First-principles data

r²SCAN+rVV10//rev-vdW-DF2 gives *CH₃CCHC(CH₃)O + *O → *CH₃CCHC(CH₂)O + *OH on Mo(110) (remark: not checked against measurements) a reaction energy E_rxn, non-interacting separate adsorbates of 0.50 eV.
rev-vdW-DF2 gives the reaction Al(iPr-amd)Cl* → Al(iPr-amd)* + Cl* on Al-terminated θ-CuAl2(001) (iPr-amd: N,N'-diisopropylacetamidinate) (remark: this method puts whole depositions too far uphill) a reaction energy E_rxn, non-interacting separate adsorbates of 0.38 eV.
optB88-vdW//r²SCAN+rVV10 predicts that the reaction Hf(NMe2)4 → Hf(NMe2)3* + NMe2* (Hf(NMe2)4 = tetrakis(dimethylamido)hafnium) on bare ruthenium(0001) (supercell area of 1.01 nm²) (remark: not checked against measurements) has a reaction energy from the separated reactants to the adsorbed products of -3.22 eV.
rev-vdW-DF2//r²SCAN+rVV10 predicts that the reaction O-[C3H9Si]* + Hf(NMe2)4 → O-Hf(NMe2)3* + [C3H9Si]NMe2 (Hf(NMe2)4 = tetrakis(dimethylamido)hafnium) at a full inhibitor layer of (dimethylamino)trimethylsilane (bound by SiMe3(NMe2) + H* → SiC3H9* + C2H7N; 0.7 per nm²) on SiOCH model surface of methylated a-SiO₂ (2.8 Si-CH₃/nm², 1.4 OH/nm²) (supercell area of 1.45 nm²) (remark: not checked against measurements; one patch of a glass that a learned potential made; the slab may have a lower form) has a reaction energy from the separated reactants to the adsorbed products of -0.60 eV and a ΔE, separated reactants → separated products of -0.56 eV.
optB88-vdW//rev-vdW-DF2 gives Al(C₂H₅)₂* dissociation to Al(C₂H₅)* + C₂H₅* on Al₃Ta(110)-Al (remark: this method puts whole depositions too far uphill) a reaction energy E_rxn, non-interacting separate adsorbates of 0.23 eV.
r²SCAN+rVV10 gives the reaction OH* + MeSH → SMe* + H2O (MeSH = methanethiol) on amorphous Al₂O₃ surface bearing 7.2 OH groups per nm² (supercell area of 1.11 nm²) (remark: not checked against measurements; one patch of a glass that a learned potential made; the product isn't quite the equation's; the slab has a lower form) a ΔE, separated reactants → separated products of 0.18 eV.
RPBE//rev-vdW-DF2 gives the reaction H2* + F* → HF* + H* on Si/Ti-terminated Ti5Si3(0001) (remark: not checked against measurements; the program warned about an electronic state; its magnetic state may differ from rev-vdW-DF2's) a reaction energy E_rxn, non-interacting separate adsorbates of 0.87 eV.
r²SCAN+rVV10//rev-vdW-DF2 gives Al(CH₃)Cl₂(ads) → Al(CH₃)Cl(ads) + Cl(ads) on the Rh(111) surface (remark: this method puts whole depositions too far uphill; the slab's lower magnetic state isn't used) a reaction energy E_rxn, non-interacting separate adsorbates of -0.23 eV.
r²SCAN+rVV10//rev-vdW-DF2 predicts that the surface reaction CCN_ads → CN_ads + C_ads at the Al-terminated (110) surface of Al₃Ti (remark: not checked against measurements) has a reaction energy E_rxn, non-interacting separate adsorbates of 1.41 eV.
rev-vdW-DF2 predicts that C₂H₂* → CHC* + H* on I-precovered Al/Ni-terminated NiAl(110) (3.2 I/nm²) (A = 0.94 nm²) (remark: not checked against measurements) has a reaction energy E_rxn, non-interacting separate adsorbates of 0.56 eV.
rev-vdW-DF2 gives CCHCHCHCO(ads) → CCHCCHCO(ads) + H(ads) on the Co(0001) surface (remark: not checked against measurements) a reaction energy E_rxn, non-interacting separate adsorbates of 0.07 eV.
rev-vdW-DF2//r²SCAN+rVV10 gives the reaction [I]* + HfCl4 → Cl* + [I]HfCl3 at a full inhibitor layer of iodoethane (bound by EtI → C2H4* + I* + ½ H2; 2.7 per nm²) on bare tungsten(110) (supercell area of 1.48 nm²) (remark: not checked against measurements) a ΔE, separated reactants → separated products of 0.87 eV.